Relaxed structures from a DFT study of Zn on Ga's site at the Ga core of the Lomer edge dislocation in GaAs (F-43m)

They can include metastable forms and reference structures, such as a clean host or a free molecule. Learned potentials proposed many of the starting structures, and made any amorphous part.

The defect in the dipole's cell (As280Ga279Zn, charge -1), relaxed in r2SCAN:
560
Lattice="19.9079 -20.1493 -2.0116 19.9108 20.1493 1.9971 0 0 16.0337" pbc="T T T"
Ga 19.95 -18.004 -0.008
As 22.043 -16.566 -0.008
As 18.073 -16.513 -0.008
Ga 24.428 -12.283 -0.01
Ga 20.435 -12.248 -0.008
Ga 16.54 -12.14 -0.007
Ga 12.628 -11.974 -0.005
As 26.509 -10.883 -0.01
As 18.528 -10.753 -0.007
As 22.45 -10.811 -0.009
As 10.615 -10.668 -0.006
As 14.636 -10.675 -0.008
Ga 8.66 -6.666 0.009
Ga 12.569 -6.664 0.006
Ga 16.482 -6.558 -0.007
Ga 20.359 -6.473 -0.009
Ga 24.373 -6.467 -0.01
Ga 28.468 -6.377 -0.011
Ga 32.583 -6.378 -0.012
As 10.613 -5.341 -0.013
As 6.741 -5.223 -0.009
As 14.489 -5.223 -0.011
As 18.348 -5.037 -0.009
As 22.314 -5.028 -0.009
As 26.355 -4.975 -0.011
As 34.696 -4.976 -0.013
As 30.525 -4.854 -0.013
Ga 9.399 -1.248 -0.023
Ga 11.833 -1.249 -0.022
Ga 5.564 -0.825 -0.007
Ga 15.667 -0.824 -0.012
Ga 1.546 -0.743 -0.002
Ga 19.686 -0.743 -0.009
Ga 23.724 -0.699 -0.009
Ga 37.327 -0.698 -0.014
Ga 27.815 -0.62 -0.011
Ga 33.237 -0.62 -0.013
As 19.557 -19.407 1.996
Ga 18.29 -15.096 1.996
Ga 22.256 -15.142 1.996
As 20.327 -13.672 1.996
As 24.343 -13.734 1.996
As 16.475 -13.52 1.997
Ga 18.524 -9.359 1.997
Ga 22.449 -9.364 1.995
Ga 26.497 -9.393 1.994
Ga 10.615 -9.33 2.003
Ga 14.624 -9.335 2.001
As 8.603 -8.022 2.005
As 12.626 -8.021 2.002
As 16.574 -7.932 1.996
As 20.466 -7.899 1.996
As 24.461 -7.928 1.994
As 28.51 -7.875 1.993
Ga 10.615 -4.05 1.99
Ga 6.856 -3.865 1.995
Ga 14.376 -3.865 1.993
Ga 18.151 -3.624 1.994
Ga 22.124 -3.595 1.995
Ga 26.218 -3.519 1.993
Ga 34.834 -3.52 1.991
Ga 30.526 -3.36 1.992
As 8.8 -2.513 1.995
As 12.431 -2.515 1.996
As 5.129 -2.215 2
As 16.102 -2.215 1.995
As 20.043 -2.149 1.996
As 24.055 -2.119 1.995
As 36.996 -2.119 1.99
As 28.221 -2.023 1.993
As 32.831 -2.023 1.991
Ga 8.177 1.911 2
Ga 13.054 1.911 1.996
Ga 4.053 2.096 2.003
Ga 17.179 2.097 1.995
Ga 21.19 2.145 1.996
Ga 25.128 2.206 1.995
Ga 35.924 2.207 1.99
Ga 28.791 2.683 1.993
Ga 32.258 2.679 1.992
As 10.616 3.108 2.002
As 6.236 3.471 2.005
As 14.996 3.47 2.001
As 19.097 3.583 1.997
As 23.067 3.636 1.996
As 26.768 3.933 1.994
As 34.28 3.931 1.991
As 30.526 4.277 1.992
Ga 8.598 7.717 2
Ga 12.635 7.717 1.999
Ga 16.714 7.866 1.998
Ga 20.706 7.901 1.997
Ga 24.6 8.01 1.994
Ga 28.513 8.175 1.994
As 10.617 9.242 2
As 14.632 9.265 1.999
As 18.691 9.338 1.998
As 22.613 9.397 1.995
As 26.505 9.473 1.993
Ga 24.659 13.592 1.994
Ga 16.769 13.681 1.999
Ga 20.782 13.675 1.997
As 18.828 15.122 1.997
As 22.793 15.111 1.995
Ga 19.951 -18.005 4.001
As 22.044 -16.567 4
As 18.074 -16.514 4
Ga 24.427 -12.281 3.999
Ga 20.437 -12.249 4
Ga 16.544 -12.145 4.003
Ga 12.63 -11.98 4.004
As 26.509 -10.883 3.998
As 18.529 -10.754 4.001
As 22.45 -10.81 3.999
As 10.615 -10.677 4.005
As 14.639 -10.683 4.004
Ga 8.637 -6.678 4.006
Ga 12.593 -6.677 4.003
Ga 16.489 -6.564 4.002
Ga 20.36 -6.474 4
Ga 24.373 -6.468 3.998
Ga 28.467 -6.378 3.997
Ga 32.584 -6.378 3.996
As 10.614 -5.359 4.009
As 6.732 -5.223 4.003
As 14.498 -5.224 4.002
As 18.349 -5.037 4
As 22.314 -5.027 3.999
As 26.354 -4.975 3.998
As 34.696 -4.976 3.996
As 30.526 -4.854 3.997
Ga 9.399 -1.243 3.998
Ga 11.833 -1.244 3.999
Ga 5.558 -0.825 4.005
Ga 15.672 -0.825 3.999
Ga 1.545 -0.744 4.007
Ga 19.686 -0.744 4
Ga 23.724 -0.699 3.999
Ga 37.327 -0.699 3.994
Ga 27.817 -0.621 3.998
Ga 33.236 -0.62 3.996
As 7.752 0.529 4.005
As 13.479 0.529 4.001
As 3.68 0.693 4.008
As 17.551 0.693 4
As 21.583 0.743 4
As 25.62 0.816 3.999
As 35.432 0.816 3.994
As 29.279 1.344 3.997
As 31.768 1.341 3.996
Ga 10.616 4.631 4.004
Ga 6.398 4.912 4.007
Ga 14.834 4.911 4.003
Ga 18.885 5.008 4.001
Ga 22.851 5.053 4
Ga 26.68 5.307 3.998
Ga 34.37 5.305 3.995
Ga 30.526 5.578 3.997
As 8.58 6.214 4.006
As 12.652 6.214 4.004
As 16.797 6.414 4.003
As 20.814 6.476 4.001
As 24.665 6.63 3.998
As 28.516 6.837 3.997
As 32.535 6.837 3.995
Ga 10.617 10.747 4.004
Ga 14.645 10.755 4.003
Ga 18.693 10.784 4.002
Ga 22.617 10.791 4
Ga 26.517 10.813 4.002
As 16.681 12.22 4.003
As 24.567 12.218 3.997
As 12.631 12.274 4.004
As 20.675 12.25 4.001
Ga 22.991 16.525 3.999
Ga 19.018 16.554 4.001
As 21.099 18 4
As 19.557 -19.406 6.005
Ga 18.292 -15.099 6.005
Ga 22.256 -15.143 6.004
As 20.328 -13.673 6.004
As 24.344 -13.735 6.002
As 16.477 -13.524 6.006
Ga 18.525 -9.36 6.006
Ga 22.449 -9.365 6.004
Ga 26.497 -9.393 6.003
Ga 10.615 -9.333 6.009
Ga 14.624 -9.335 6.006
As 8.606 -8.019 6.01
As 12.623 -8.018 6.008
As 16.574 -7.933 6.007
As 20.466 -7.899 6.005
As 24.461 -7.928 6.003
As 28.511 -7.875 6.002
Ga 10.615 -4.031 6.009
Ga 6.852 -3.867 6.01
Ga 14.38 -3.867 6.008
Ga 18.152 -3.625 6.005
Ga 22.124 -3.596 6.004
Ga 26.218 -3.519 6.002
Ga 34.834 -3.52 6
Ga 30.526 -3.36 6.001
As 8.793 -2.509 6.008
As 12.438 -2.51 6.009
As 5.127 -2.215 6.011
As 16.104 -2.215 6.006
As 20.043 -2.149 6.005
As 24.055 -2.118 6.004
As 36.995 -2.119 5.999
As 28.222 -2.023 6.002
As 32.831 -2.024 6
Ga 8.181 1.905 6.011
Ga 13.051 1.906 6.006
Ga 4.054 2.096 6.012
Ga 17.178 2.096 6.005
Ga 21.189 2.144 6.004
Ga 25.127 2.205 6.004
Ga 35.924 2.205 5.998
Ga 28.791 2.682 6.002
Ga 32.258 2.679 6
As 10.616 3.107 6.008
As 6.239 3.468 6.01
As 14.993 3.467 6.007
As 19.096 3.583 6.005
As 23.066 3.635 6.004
As 26.768 3.931 6.002
As 34.281 3.93 5.999
As 30.526 4.276 6
Ga 8.599 7.718 6.009
Ga 12.635 7.718 6.008
Ga 16.714 7.868 6.007
Ga 20.705 7.9 6.005
Ga 24.596 8.005 6.005
Ga 28.511 8.169 6.003
As 10.617 9.243 6.009
As 14.632 9.266 6.008
As 18.691 9.338 6.007
As 22.612 9.396 6.004
As 26.501 9.466 6.005
Ga 24.652 13.585 6.003
Ga 16.769 13.681 6.007
Ga 20.781 13.675 6.005
As 18.828 15.122 6.006
As 22.792 15.112 6.004
Ga 19.951 -18.005 8.01
As 22.044 -16.567 8.008
As 18.074 -16.514 8.009
Ga 24.428 -12.284 8.007
Ga 20.437 -12.25 8.009
Ga 16.544 -12.146 8.009
Ga 12.63 -11.98 8.011
As 26.509 -10.884 8.006
As 18.529 -10.755 8.01
As 22.451 -10.811 8.007
As 10.615 -10.677 8.012
As 14.64 -10.684 8.009
Ga 8.638 -6.677 8.015
Ga 12.592 -6.677 8.012
Ga 16.49 -6.564 8.012
Ga 20.36 -6.474 8.009
Ga 24.373 -6.468 8.007
Ga 28.467 -6.378 8.006
Ga 32.584 -6.378 8.005
As 10.615 -5.358 8.009
As 6.732 -5.224 8.016
As 14.498 -5.224 8.014
As 18.349 -5.037 8.01
As 22.314 -5.027 8.008
As 26.354 -4.975 8.007
As 34.696 -4.976 8.005
As 30.526 -4.854 8.006
Ga 9.399 -1.244 8.019
Ga 11.833 -1.244 8.02
Ga 5.559 -0.825 8.018
Ga 15.672 -0.825 8.012
Ga 1.546 -0.744 8.017
Ga 19.686 -0.744 8.01
Ga 23.724 -0.699 8.008
Ga 37.327 -0.699 8.003
Ga 27.817 -0.621 8.007
Ga 33.236 -0.62 8.005
As 7.752 0.529 8.016
As 13.478 0.529 8.012
As 3.68 0.692 8.017
As 17.551 0.693 8.009
As 21.583 0.743 8.009
As 25.62 0.816 8.008
As 35.432 0.816 8.003
As 29.28 1.344 8.006
As 31.768 1.341 8.005
Ga 10.616 4.63 8.013
Ga 6.399 4.911 8.014
Ga 14.834 4.91 8.01
Ga 18.885 5.007 8.01
Ga 22.849 5.05 8.009
Ga 26.679 5.304 8.007
Ga 34.372 5.303 8.004
Ga 30.526 5.576 8.005
As 8.58 6.214 8.013
As 12.652 6.213 8.012
As 16.797 6.414 8.01
As 20.813 6.476 8.009
As 24.663 6.626 8.007
As 28.515 6.833 8.006
As 32.536 6.833 8.004
Ga 10.617 10.747 8.013
Ga 14.645 10.756 8.012
Ga 18.693 10.784 8.011
Ga 22.616 10.79 8.008
Ga 26.518 10.814 8.008
As 16.681 12.22 8.012
As 24.567 12.216 8.008
As 12.631 12.274 8.012
As 20.675 12.251 8.01
Ga 22.99 16.524 8.009
Ga 19.018 16.553 8.01
As 21.099 18 8.009
As 19.557 -19.407 10.014
Ga 18.29 -15.096 10.014
Ga 22.256 -15.143 10.013
As 20.327 -13.673 10.013
As 24.344 -13.737 10.012
As 16.475 -13.52 10.016
Ga 18.524 -9.359 10.014
Ga 22.45 -9.365 10.012
Ga 26.498 -9.394 10.01
Ga 10.615 -9.329 10.014
Ga 14.625 -9.336 10.011
As 8.603 -8.022 10.015
As 12.627 -8.022 10.012
As 16.574 -7.932 10.016
As 20.467 -7.899 10.013
As 24.461 -7.929 10.011
As 28.511 -7.876 10.01
Ga 10.616 -4.05 10.029
Ga 6.857 -3.866 10.025
Ga 14.375 -3.866 10.023
Ga 18.151 -3.624 10.015
Ga 22.124 -3.595 10.013
Ga 26.218 -3.519 10.011
Ga 34.834 -3.52 10.009
Ga 30.527 -3.36 10.011
As 8.799 -2.513 10.021
As 12.432 -2.514 10.022
As 5.129 -2.216 10.022
As 16.102 -2.215 10.017
As 20.043 -2.149 10.014
As 24.055 -2.118 10.012
As 36.996 -2.119 10.008
As 28.221 -2.023 10.011
As 32.831 -2.023 10.009
Ga 8.178 1.91 10.021
Ga 13.054 1.91 10.017
Ga 4.054 2.096 10.022
Ga 17.179 2.097 10.014
Ga 21.19 2.144 10.013
Ga 25.127 2.205 10.013
Ga 35.924 2.206 10.007
Ga 28.791 2.682 10.011
Ga 32.258 2.679 10.009
As 10.616 3.108 10.016
As 6.237 3.47 10.017
As 14.996 3.47 10.013
As 19.097 3.583 10.014
As 23.066 3.635 10.014
As 26.768 3.932 10.012
As 34.281 3.93 10.009
As 30.526 4.276 10.01
Ga 8.599 7.716 10.018
Ga 12.635 7.716 10.017
Ga 16.713 7.865 10.015
Ga 20.705 7.9 10.013
Ga 24.596 8.005 10.011
Ga 28.511 8.169 10.01
As 10.617 9.242 10.017
As 14.632 9.265 10.016
As 18.691 9.337 10.015
As 22.611 9.395 10.013
As 26.501 9.465 10.01
Ga 24.652 13.585 10.012
Ga 16.769 13.681 10.016
Ga 20.781 13.675 10.015
As 18.828 15.122 10.015
As 22.793 15.112 10.014
Ga 19.951 -18.005 12.018
As 22.044 -16.567 12.017
As 18.074 -16.513 12.018
Ga 24.428 -12.283 12.016
Ga 20.435 -12.248 12.017
Ga 16.54 -12.14 12.019
Ga 12.628 -11.974 12.02
As 26.509 -10.884 12.015
As 18.528 -10.753 12.019
As 22.45 -10.811 12.016
As 10.615 -10.668 12.022
As 14.636 -10.675 12.02
Ga 8.663 -6.664 12.01
Ga 12.568 -6.664 12.007
Ga 16.483 -6.558 12.02
Ga 20.36 -6.474 12.017
Ga 24.374 -6.467 12.015
Ga 28.468 -6.377 12.014
Ga 32.583 -6.378 12.013
As 10.615 -5.338 12.033
As 6.741 -5.224 12.028
As 14.49 -5.224 12.026
As 18.349 -5.038 12.019
As 22.314 -5.028 12.017
As 26.355 -4.975 12.015
As 34.696 -4.975 12.013
As 30.526 -4.854 12.015
Ga 9.399 -1.25 12.04
Ga 11.834 -1.249 12.041
Ga 5.564 -0.825 12.03
Ga 15.668 -0.824 12.024
Ga 1.546 -0.743 12.026
Ga 19.686 -0.743 12.019
Ga 23.724 -0.699 12.017
Ga 37.327 -0.699 12.012
Ga 27.815 -0.62 12.016
Ga 33.237 -0.62 12.014
As 7.755 0.527 12.018
As 13.476 0.529 12.013
As 3.682 0.691 12.025
As 17.55 0.692 12.017
As 21.583 0.743 12.017
As 25.62 0.816 12.017
As 35.432 0.817 12.011
As 29.279 1.343 12.015
As 31.768 1.34 12.014
Ga 10.616 4.628 12.022
Ga 6.4 4.907 12.024
Ga 14.833 4.907 12.02
Ga 18.885 5.007 12.018
Ga 22.851 5.053 12.018
Ga 26.68 5.307 12.016
Ga 34.371 5.305 12.013
Ga 30.526 5.578 12.014
As 8.58 6.212 12.022
As 12.652 6.212 12.021
As 16.796 6.412 12.019
As 20.814 6.476 12.018
As 24.665 6.63 12.017
As 28.516 6.837 12.016
As 32.535 6.837 12.014
Ga 10.617 10.746 12.021
Ga 14.645 10.755 12.02
Ga 18.692 10.783 12.019
Ga 22.617 10.791 12.017
Ga 26.517 10.813 12.012
As 16.681 12.22 12.02
As 24.568 12.217 12.017
As 12.631 12.273 12.021
As 20.674 12.25 12.018
Ga 22.992 16.525 12.02
Ga 19.019 16.554 12.02
As 21.099 18 12.018
As 19.557 -19.406 14.022
Ga 18.29 -15.095 14.022
Ga 22.256 -15.142 14.021
As 20.327 -13.673 14.021
As 24.344 -13.737 14.02
As 16.474 -13.52 14.023
Ga 18.521 -9.357 14.022
Ga 22.449 -9.364 14.02
Ga 26.497 -9.393 14.019
Ga 10.615 -9.318 14.025
Ga 14.612 -9.322 14.023
As 8.61 -8.001 14.026
As 12.619 -7.999 14.024
As 16.571 -7.93 14.023
As 20.465 -7.899 14.021
As 24.461 -7.928 14.019
As 28.51 -7.875 14.018
Zn 10.618 -4.043 14.03
Ga 6.877 -3.845 14.026
Ga 14.358 -3.845 14.024
Ga 18.155 -3.621 14.021
Ga 22.127 -3.595 14.02
Ga 26.218 -3.518 14.019
Ga 34.834 -3.518 14.017
Ga 30.526 -3.356 14.018
As 8.809 -2.51 14.026
As 12.424 -2.512 14.026
As 5.123 -2.22 14.028
As 16.109 -2.219 14.022
As 20.048 -2.15 14.022
As 24.057 -2.118 14.021
As 36.994 -2.118 14.016
As 28.22 -2.023 14.019
As 32.832 -2.023 14.017
Ga 8.178 1.898 14.027
Ga 13.054 1.899 14.023
Ga 4.054 2.095 14.029
Ga 17.179 2.096 14.022
Ga 21.19 2.145 14.021
Ga 25.128 2.206 14.021
Ga 35.924 2.206 14.015
Ga 28.791 2.683 14.019
Ga 32.258 2.679 14.017
As 10.616 3.103 14.025
As 6.239 3.465 14.027
As 14.993 3.465 14.024
As 19.097 3.583 14.022
As 23.067 3.636 14.022
As 26.768 3.932 14.02
As 34.281 3.931 14.017
As 30.526 4.277 14.018
Ga 8.598 7.716 14.026
Ga 12.635 7.716 14.025
Ga 16.714 7.866 14.023
Ga 20.706 7.901 14.022
Ga 24.6 8.01 14.021
Ga 28.513 8.175 14.019
As 10.617 9.242 14.025
As 14.632 9.265 14.024
As 18.691 9.338 14.023
As 22.613 9.397 14.021
As 26.505 9.473 14.021
Ga 24.66 13.592 14.021
Ga 16.769 13.681 14.024
Ga 20.782 13.675 14.022
As 18.828 15.122 14.023
As 22.793 15.111 14.023
As 7.754 0.529 16.038
As 13.477 0.529 16.033
As 3.682 0.691 16.033
As 17.55 0.692 16.026
As 21.583 0.743 16.026
As 25.62 0.816 16.025
As 35.432 0.817 16.02
As 29.28 1.344 16.023
As 31.768 1.341 16.021
Ga 10.616 4.628 16.029
Ga 6.399 4.908 16.031
Ga 14.833 4.907 16.027
Ga 18.886 5.007 16.026
Ga 22.851 5.053 16.026
Ga 26.681 5.308 16.023
Ga 34.37 5.306 16.021
Ga 30.526 5.579 16.022
As 8.58 6.213 16.03
As 12.652 6.212 16.029
As 16.796 6.412 16.028
As 20.814 6.477 16.026
As 24.665 6.63 16.024
As 28.517 6.838 16.023
As 32.535 6.839 16.021
Ga 10.617 10.747 16.029
Ga 14.645 10.756 16.028
Ga 18.693 10.784 16.027
Ga 22.62 10.793 16.025
Ga 26.528 10.826 16.024
As 16.681 12.22 16.028
As 24.57 12.219 16.024
As 12.631 12.274 16.029
As 20.676 12.251 16.026
Ga 22.988 16.528 16.026
Ga 19.016 16.555 16.027
As 21.094 17.999 16.026
